DFT results

compound  symmetry  system  method  remark  result
orthorhombic WP$_{2}$ (010) surface  -  thickness t = 16.6 Å  PBE  -  density of electronic states g(E) within roughly 0.2 eV on either side of the Fermi level 0.323 states/eV per atom
MoTi (110) surface  Pm$\bar{3}$m, no. 221  thickness t = 4.4 Å  PBEsol  -  density of electronic states g(E) within roughly 0.2 eV on either side of the Fermi level 1.549 states/eV per atom
ZrGa2-type TiAl$_{2}$  -  -  WC  -  density of electronic states g(E) within roughly 0.2 eV on either side of the Fermi level 0.430 states/eV per atom
SrAgCuSi  R3m, no. 160  -  PBEsol  -  density of electronic states g(E) within roughly 0.2 eV on either side of the Fermi level 0.319 states/eV per atom; mean carrier speed at the Fermi energy 7.355 10⁵ m/s
CaBi2  Cmcm  (001) surface, 11.3 Å film  PBEsol  -  density of electronic states g(E) within roughly 0.2 eV on either side of the Fermi level 0.620 states/eV per atom
LaFeSi (100) surface  P4/nmm, no. 129  thickness t = 12.1 Å  PBE  doubtful  density of electronic states g(E) within roughly 0.2 eV on either side of the Fermi level 1.159 states/eV per atom
CoNi$_{2}$Si$_{6}$ (100) surface  Immm, no. 71  thickness t = 7.6 Å  r2SCAN  -  density of electronic states g(E) within roughly 0.2 eV on either side of the Fermi level 0.258 states/eV per atom
Si$_{5}$C  I$\bar{4}$m2, no. 119  -  PBEsol  -  density of electronic states g(E) within roughly 0.2 eV on either side of the Fermi level 0.063 states/eV per atom
hcp Ru (0001) surface  -  thickness t = 6.4 Å  r2SCAN+SOC  -  density of electronic states g(E) within roughly 0.2 eV on either side of the Fermi level 0.866 states/eV per atom
Ca$_{2}$SnGe (010) surface  Amm2, no. 38  thickness t = 7.0 Å  PBEsol  -  density of electronic states g(E) within roughly 0.2 eV on either side of the Fermi level 0.512 states/eV per atom
MoRuP (10$\bar{1}$0) surface  P$\bar{6}$2m, no. 189  thickness t = 15.7 Å  r2SCAN+rVV10  -  density of electronic states g(E) within roughly 0.2 eV on either side of the Fermi level 0.845 states/eV per atom
hcp Cu (0001) surface  -  thickness t = 12.3 Å  PBE  -  density of electronic states g(E) within roughly 0.2 eV on either side of the Fermi level 0.343 states/eV per atom